formula, system, method, remark, enthalpy at 298 K relative to the separated reactants [kJ/mol]
product-complex minimum on the gas-phase potential energy surface for the protolysis Hf(CH3O)4 + CH3SH → Hf(CH3O)3(CH3S) + CH3OH, singlet state, PBE0-D3(BJ)//ωB97X-D3(BJ), not checked against measurements, -13.7
encounter complex for gas-phase conversion of SnH3Cl and AlH3 into SnH4 and AlH2Cl by ligand exchange, singlet state, PW6B95-D3(BJ)//ωB97X-D3(BJ), not checked against measurements, -53.0
reactant complex of the gas-phase abstraction Ti(N(CH3)2)2Cl2 + SiH3 → Ti(N(CH3)2)2Cl + SiH3Cl, total electron spin 1/2, PBE0-D3(BJ)//ωB97X-D3(BJ), not checked against measurements, -22.6
the reactant complex of the gas-phase abstraction SiH(N(CH3)2)3 + Br → Si(N(CH3)2)3 + HBr, doublet, PW6B95-D3(BJ)//ωB97X-D3(BJ), not checked against measurements, -64.4
intermediate of the gas-phase silylation Pt(CH3)2(cod) + SiH2Cl2 → Pt(SiHCl2)(CH3)(cod) + CH4, "singlet, whose only reacting bonds are the old Pt-C and the new Pt-Si; cod: 1,5-cyclooctadiene", PW6B95-D3(BJ)//ωB97X-D3(BJ), not checked against measurements, -14.3
intermediate in the gas-phase exchange of ligands between ReCl5 and Al(CH3)3 to give Re(CH3)Cl4 and Al(CH3)2Cl, "triplet, both the breaking and the forming bonds present", ωB97M-V//ωB97X-D3(BJ), not checked against measurements; strong spin-orbit coupling is left out, -104.4
the reactant complex of the gas-phase ligand exchange MoO2(C2H5)Br + Zn(C2H5)2 → MoO2(C2H5)2 + Zn(C2H5)Br, singlet, PW6B95-D3(BJ)//ωB97X-D3(BJ), not checked against measurements, -29.6
the reactant complex of the gas-phase ligand exchange NiCp(NO) + Al(CH3)3 → Ni(CH3)(NO) + Al(CH3)2Cp, singlet, PBE0-D3(BJ)//ωB97X-D3(BJ), not checked against measurements; spin-contaminated, -20.6